Calculated properties

LaPd4Sn6, (001) film, about 10 Å thick (on the ordered crystal's own axes), with In for the outermost Sn | DFT-HSE06 | work function φ 4.25 eV
tetragonal HfTaSi(100) slab (space group P4/nmm), 7.6 Å film | DFT-PBEsol | work function φ 4.22 eV
tetragonal FeCoPd$_4$(110) slab (space group P4/mmm), 7.6 Å film | DFT-r2SCAN | work function φ 4.73 eV
tetragonal ScRuPtSn(100) slab (space group I$\bar{4}$m2), 6.4 Å film | DFT-PBEsol | work function φ 4.12 eV
tetragonal Nb$_2$RuSi$_2$(100) slab (space group P4/mbm), 6.1 Å film | r2SCAN+rVV10 | work function φ 4.47 eV
tetragonal WRh$_2$Cu(100) slab (space group I4/mmm), 3.9 Å film | WC | work function φ 4.95 eV
YNi2Ga, (11-20) film, about 12 Å thick (on the ordered crystal's own axes), with Al for the outermost Ga | DFT-r2SCAN | work function φ 4.17 eV
monoclinic PtNi$_3$(010) slab (space group C2/m), 5.2 Å film | DFT-HSE06 (remark: doubtful) | work function φ 4.29 eV
tetragonal V$_7$Ge(100) slab (space group I4/mmm), 4.2 Å film | DFT-PBEsol | work function φ 4.50 eV
SrMgAg$_5$, (100) thin film, about 7 Å thick, with Li for the outermost Ag | DFT-r2SCAN | work function φ 2.80 eV
monoclinic Ni$_3$Si$_4$(010) slab (space group C2/m), 3.6 Å film | DFT-HSE06 | work function φ 4.90 eV
Rb2RuCl5Br (100) surface (space group I4mm, tetragonal), 14.1 Å film | DFT-PBEsol | work function φ 5.81 eV
Sr2Pt2Al3 (space group C2/m), (100) surface, 4.9 Å film | DFT-r2SCAN (remark: doubtful) | work function φ 2.31 eV
tetragonal CaRhNiSi$_2$(100) slab (space group I$\bar{4}$m2), 4.0 Å film | DFT-r2SCAN | work function φ 4.06 eV
tetragonal NbPd$_3$Zn$_2$(110) slab (space group P4/mmm), 4.0 Å film | DFT-r2SCAN | work function φ 4.44 eV
Pd2AuCu2 (space group C2/m), (001) surface, 4.3 Å film | DFT-PBEsol | work function φ 4.81 eV
tetragonal Sr$_2$Ag(101) slab (space group I4/mcm), 15.8 Å film | DFT (LDA) | work function φ 2.74 eV
Zr4NbN4 (space group I4/m), (100) surface, 10.6 Å film | r2SCAN+D3(BJ)+SOC | work function φ 2.45 eV
tetragonal Ti$_4$IrAu(110) slab (space group P4/mmm), 4.3 Å film | DFT-r2SCAN | work function φ 4.15 eV
TlSbO4 (space group Cmmm), (100) surface, 10.3 Å film | TM | work function φ 6.94 eV
cubic MgRh$_2$In(110) slab (space group Fm$\bar{3}$m), 4.4 Å film | vdW-DF3-opt1 | work function φ 4.47 eV
tetragonal CaMgGa$_2$Al(100) slab (space group I$\bar{4}$m2), 8.5 Å film | MS0 | work function φ 3.75 eV
tetragonal La$_2$PdO$_2$(100) slab (space group I4/mmm), 9.9 Å film | DFT-r2SCAN | work function φ 2.64 eV
orthorhombic Ta$_5$Ru(010) slab (space group Cmmm), 20.5 Å film | DFT-PBEsol | work function φ 4.82 eV
tetragonal Ta$_4$MnSi(101) slab (space group P4/mcc), 5.8 Å film | DFT-PBEsol | work function φ 4.31 eV
trigonal Sr$_2$RhGa$_6$(10$\bar{1}$0) slab (space group P$\bar{3}$m1), 20.8 Å film | DFT-PBEsol | work function φ 2.72 eV
CrB-type nickel monoboride(001) slab, 10.4 Å film | DFT-r2SCAN | work function φ 5.27 eV
tetragonal PdAuIn$_4$(101) slab (space group P4/mmm), 14.9 Å film | DFT (LDA) | work function φ 4.32 eV
tetragonal WMo$_6$(101) slab (space group I4/mmm), 9.3 Å film | DFT-PBEsol | work function φ 3.91 eV
NdTe, (001) film, about 10 Å thick, with Mn for the outermost Nd | DFT-r2SCAN | work function φ 4.20 eV
monoclinic In$_5$As$_3$Sb$_2$(001) slab (space group C2/m), 13.1 Å film | DFT (LDA) | work function φ 4.49 eV
rhombohedral BaVF$_6$(11$\bar{2}$0) slab (space group R$\bar{3}$m), 3.7 Å film | DFT-PBEsol | work function φ 5.23 eV